{"compound": "silicon", "space_group": "Fd-3m, #227", "system": "cleavage fracture on a (111) plane decorated with P_Si substitutional defects, 1.95 P atoms/nm² (1 per 4 primitive surface cells), charge-neutral supercell, cleaved between atomic layers 2.36 Å apart", "method": "DFT (r2SCAN)", "remark": "on a k-mesh that may miss the band edges", "theoretical band gap (at a rigid opening of 0.25 Å) [eV]": 0.00, "theoretical band gap (at a rigid opening of 0.45 Å) [eV]": 0.00, "theoretical band gap (at a rigid opening of 0.65 Å) [eV]": 0.00, "theoretical band gap (at a rigid opening of 0.9 Å) [eV]": 0.00, "theoretical band gap (at a rigid opening of 1.4 Å) [eV]": 0.14, "theoretical band gap (at a rigid opening of 2.2 Å) [eV]": 0.38}
{"compound": "gaseous TeOF3⁺", "system": "triplet, cation of: trifluorooxotellurium", "method": "B2GP-PLYP-D3(BJ)//ωB97X-D3(BJ)", "remark": "a ground state's spin is unsure", "electronic energy of the singlet relative to the triplet [eV]": 0.18}
{"compound": "clean Mo(110) surface", "system": "reaction MoOCl4 → MoOCl3* + Cl* at a full inhibitor layer of (dimethylamino)trimethylsilane (bound by SiMe3(NMe2) → SiC5H14N* + ½ H2; 2.0 per nm²), less one molecule per cell,, in-plane cell area 1.54 nm²", "method": "r²SCAN+rVV10", "remark": "not checked against measurements", "reaction energy (from the separated reactants to the adsorbed products) [eV]": -7.63}
{"compound": "am-HfO2 with a surface OH concentration of 6.7 per nm²", "system": "surface O atom (bonded to 2 H and Hf; donating an H bond to F; 0.4 Å above the adsorbate-free surface's top heavy atom) beside intact adsorbed WF6, coverage = 0.84/nm2", "method": "HSE06 ΔSCF on r²SCAN+rVV10 geometries", "remark": "its lab check passed, but had no case like this; one small patch, and a learned potential made the glass; partly dissociated, with a bond stretched by over 18%; a bond of the surface opens", "core-level O 1s binding energy (from the vacuum level of the adsorbate-free surface, calibrated to one measured line) [eV]": 538.92, "core-level O 1s binding-energy shift (relative to the substrate's own line) [eV]": 4.57}
{"compound": "the gas-phase dissociative electron attachment e⁻ + Co(MeCp)H → Co(MeCp) + H⁻", "method": "PBE0-D3(BJ)//ωB97X-D3(BJ)", "remark": "not checked against measurements", "thermochemical threshold energy at 0 K [eV]": 2.42}
{"compound": "reaction Ru(dmbd)(CO)3* → Ru(dmbd)(CO)2* + CO* on Ru(0001) precovered with 0.6 dmbd per nm²", "system": "1.59 nm² cell, dmbd: 2,3-dimethylbutadiene", "method": "harmonic transition-state theory on RPBE//rev-vdW-DF2", "remark": "a ligand is bound by another atom than usual; may be too fast, as any rise to the separated fragments isn't counted", "log10 of the forward rate constant in s⁻¹ (200 °C)": 12.0, "log10 of the forward rate constant in s⁻¹ (300 °C)": 12.1, "log10 of the forward rate constant in s⁻¹ (400 °C)": 12.1}
{"compound": "gas-phase dissociative electron attachment e⁻ + Te(OH)(OEt) → Te(OH)⁻ + OEt", "method": "r²SCAN-D4//ωB97X-D3(BJ)", "remark": "not checked against measurements; a structure keeps a stray imaginary mode", "thermochemical threshold energy at 0 K [eV]": 0.44}
{"compound": "a 5-atom Ir cluster on bare wurtzite ZnO(10-10)", "system": "unreacted with the surface", "method": "DFT (PBEsol)", "remark": "the same calculation in r2SCAN+rVV10 missed its lab check; a larger cell may hold a lower, longer shape; rests on an intact structure that is metastable against reacting with the surface; the flat form isn't level", "energy of the heaped or upright form less the flat-lying form [eV]": 0.31}
{"compound": "1T-hafnium disulphide", "system": "Ta interstitial (Ta_i), chemical potentials referenced to the elemental phases", "method": "hybrid DFT (HSE06)", "remark": "a lower state may be missing; a hybrid suits this metal reservoir poorly; not checked against measurements", "formation energy with Fermi level in mid gap [eV]": -0.60, "most stable charge with Fermi level in mid gap [e]": 3, "formation energy with Fermi level at valence band top (charge +3) [eV]": -3.36, "formation energy with Fermi level at valence band top (charge +2) [eV]": -2.25, "formation energy with Fermi level at valence band top (charge +1) [eV]": -0.82, "formation energy with Fermi level at valence band top (charge 0) [eV]": 0.95}
{"compound": "iridium monosilicide", "space_group": "Pnma, #62", "system": "interstitial Ir (Ir_i)", "method": "RPBE", "remark": "not checked against measurements; the perfect crystal would probably distort at 0 K; the crystal distorts easily, so it may depend on the cell; may not be converged with the cell's size", "effective formation energy (stoichiometric crystal at 300 °C) [eV]": 1.80}
{"compound": "dissociation of adsorbed CH3NHCH2CH into adsorbed CH3NHCH2C and H on Ni(111)", "method": "harmonic transition-state theory on r²SCAN+rVV10//rev-vdW-DF2", "remark": "the same calculation in rev-vdW-DF2 missed its lab check on barriers", "log10 of the forward rate constant in s⁻¹ (200 °C)": 8.8, "log10 of the forward rate constant in s⁻¹ (300 °C)": 9.6, "log10 of the forward rate constant in s⁻¹ (400 °C)": 10.2, "log10 of the backward rate constant in s⁻¹ (300 °C, per site at unit coverages)": 8.3}
{"compound": "amorphous In-Ga-Zn-O (In:Ga:Zn = 1:3:2)", "system": "H atom (neighbours Zn at 1.57 Å (which has 3 O); nearest O at 2.73 and 2.95 Å) at an O vacancy holding one H (charge -1; as H on metal; the missing O was bonded to 1 In, 1 Ga and 1 Zn; nearest metals Zn at 1.8 Å, In at 2.3 Å, Ga at 2.8 Å, Zn at 3.2 Å and Ga at 3.5 Å)", "method": "DFT (r2SCAN)", "remark": "such values missed their lab check, which had only other elements; a learned potential made the glass; metals trap two of the electrons, and in HSE06 such forms are almost never as stable as charge +1; includes a lasting rearrangement of the glass", "quadrupole coupling C_Q of ²H [MHz]": 0.065, "field-gradient asymmetry η": 0.10}